amorphous InGaZnO4 of low density (5.53 g/cm³), O atom (bonded to 1 Ga and 2 Zn; 2.93 Å from the defect) at an O vacancy holding one H (charge +1; as H on metal; the missing O was bonded to 2 In and 1 Ga; nearest metals Ga at 2.0 Å, In at 2.1 Å, In at 2.7 Å, Ga at 3.0 Å and Zn at 3.3 Å) by r2SCAN (remark: not checked against measurements; a learned potential made the glass; without the cell's charged background, about 0.2 eV higher per unit of positive charge; with the core hole its sign may differ) -> initial-state oxygen 1s core-electron binding energy minus its mean value in the film without defects 0.08 eV, initial-state O 1s core-level shift (CLS) from the same atom's binding energy in the pristine structure 0.20 eV